At the r2SCAN meta-GGA level, MnFe4N5 (I-4m2) shows an atomic volume of 11 Å³ per atom.
According to optB86b-vdW, Ga2GeSi2Te3 (R3m) has a formation energy of -0.1 eV atom⁻¹.
According to HSEsol, tetragonal CdIn₄I₆ (P4/mnc, No. 128) has a net magnetization of 0.0 μ_B/atom.
At the r2SCAN+rVV10 level, a (0001) slab of rhombohedral Li₆Cd₂O₂(O₂)₃ (R3m, No. 160) shows a specific surface energy of 0.8 J m-2.
At the r2SCAN meta-GGA level, monoclinic Hf₃BN₅ (P2/m, No. 10) shows an atomic volume of 12 Å³ per atom.
At the HSEsol level, monoclinic LiAg₂F₆ (Pc, No. 7) (remark: the magnetic order is undecided) shows a site magnetic moment (max.) of 0.98 μ_B, a magnetization of 0.00 T and an energy of the lowest non-ferromagnetic order relative to the ferromagnetic state of -37 meV per magnetic atom.
According to r2SCAN meta-GGA, a (101) slab of orthorhombic Hf₂Si (Pnma, No. 62) has a specific surface energy of 1.9 J m-2.
According to r2SCAN meta-GGA, monoclinic IrCuSi₂ (P2₁, No. 4) has a mass density of 9.74 g/cm³, an E_compound − E_competing phases of 228 meV per atom, a cohesive energy of 5.33 eV atom⁻¹ and a DOS at E_F of 0.07 per eV per atom.
According to r2SCAN+rVV10, triclinic Sc₂SnSiSe₆ (P1̄, No. 2) has a theoretical lowest direct bandgap of 1.83 eV.
According to r2SCAN meta-GGA, monoclinic Ta₂NbO₈ (C2/m, No. 12) (element: Li) has an average binding energy of interstitial Li of 4.05 eV, an average lithium insertion voltage of 4.05 V, a volumetric swelling on lithium uptake of -5.4 %, a lithium atoms accommodated per host formula unit of 1 and an E_hull of the Li-filled phase (that phase excluded from the hull) of 36 meV per atom.
According to r2SCAN+rVV10, tetragonal NaZnSb (P4/nmm, No. 129) has a compression modulus of 36 GPa.
At the r2SCAN meta-GGA level, hexagonal W (P6₃/mmc, No. 194) shows a formation energy of 0.6 eV atom⁻¹.
At the HSE06 hybrid DFT level, rhombohedral SiI₂ (R3̄, No. 148) shows a theoretical energy band gap of 3.0 eV.
At the r2SCAN meta-GGA level, orthorhombic ZnFe₂S₄ (Pmn2₁, No. 31) shows a site magnetic moment (max.) of 3.42 μ_B, a magnetization of 0.00 T and an energy of the lowest non-ferromagnetic order relative to the ferromagnetic state of -495 meV per magnetic atom.
According to r2SCAN meta-GGA, Ca2Sn (Pnma) has a formation energy of -0.8 eV atom⁻¹.
At the r2SCAN meta-GGA level, rhombohedral SrMgZr₃CN₄ (R3m, No. 160) shows a mass density of 5.79 g/cm³, an E_compound − E_competing phases of 48 meV per atom and a cohesive energy of 6.17 eV atom⁻¹.
At the r2SCAN meta-GGA level, CaCuSnS2 (Pm) shows a formation energy of -1.1 eV atom⁻¹.
According to r2SCAN meta-GGA, K2Ti5Se8 (Pm) has a mass density of 4.74 g/cm³, an E_compound − E_competing phases of 69 meV per atom, a cohesive energy of 4.37 eV atom⁻¹ and a DOS at E_F of 0.36 per eV per atom.
At the r2SCAN+U level, CoPd2ZrO6 (P-1) shows a formation energy of -1.6 eV atom⁻¹.
At the r2SCAN meta-GGA level, orthorhombic Fe₅Pd (Cmme, No. 67) shows a formation energy of 0.0 eV atom⁻¹.
According to r2SCAN meta-GGA, cubic Mg₆SiO₈ (Fm3̄m, No. 225) has an atomic volume of 10 Å³ per atom.
According to r2SCAN+U, triclinic Li₄Ni₃Pd₃Nb₂O₁₆ (P1, No. 1) has a shear modulus of 62 GPa and a Young's modulus of 162 GPa.
According to r2SCAN meta-GGA, a (231) slab of tetragonal TaNb₄Ni₄P₄ (I4/m, No. 87) (non-spin-polarized) has a work function of 4.4 eV.
According to r2SCAN meta-GGA, rhombohedral Mn₂Co₃Ge (R3̄m, No. 166) has a net magnetization of 2.1 μ_B/atom.
Experimentally, Mn3InN (Pm-3m) has a saturation moment per atom of 0.618 μB (perovskite, ferromagnetic, per Mn atom). According to r2SCAN meta-GGA, cubic antiperovskite Mn₃InN has a site magnetic moment (max.) of 3.29 μ_B, a magnetization of 0.59 T, an abs(P(E_F)) of 12 % and an energy of the lowest non-ferromagnetic order relative to the ferromagnetic state of -99 meV per magnetic atom.
According to r2SCAN+DMFT at 600 K, paramagnetic, trigonal Sr₇Ni₂Pd₁₅ (P3̄m1, No. 164) (double counting: following, bands: r2scan, kelvin: 600) has an E_g (DMFT, paramagnetic) of 0.0 eV, a largest persistent on-site moment along one axis in the paramagnetic DMFT solution of 0.91 μ_B and a largest single-axis instantaneous local moment from dynamical mean-field theory of 1.08 μ_B.
According to r2SCAN+rVV10, a (100) slab of cubic Th₄AgAs₃ (Pm3̄m, No. 221) has a specific surface energy of 1.1 J m-2.
At the r2SCAN meta-GGA level, a (114) slab of tetragonal RuCuZn₂ (I4/mmm, No. 139) shows a work function of 4.7 eV.
At the r2SCAN meta-GGA level, Zn2SbN3 (Imm2) shows a compression modulus of 149 GPa.
According to r2SCAN meta-GGA, Ba3Nb2Mo2O12 (Fdd2) has a compression modulus of 172 GPa.
According to a photovoltaic cell's simulation (drift-diffusion, with HSE06's gap and AMSET on r2SCAN's bands), orthorhombic InAl₂As₃ (Imm2, No. 44) (light: lamp, lifetime: 1, gap: HSE06, bands: semilocal) has a photovoltaic efficiency η under lamplight of 26.2 %, a Voc (lamp illumination) of 0.90 V, a short-circuit current per unit incident power under lamp illumination of 369 mA/W and a fill factor under lamp illumination of 79 %.
According to r2SCAN meta-GGA, tetragonal La₅Fe₂Nb₂Si₂N₇ (I4/mmm, No. 139) has a mass density of 6.40 g/cm³, an E_compound − E_competing phases of 48 meV per atom, a cohesive energy of 5.95 eV atom⁻¹ and a DOS at E_F of 0.25 per eV per atom.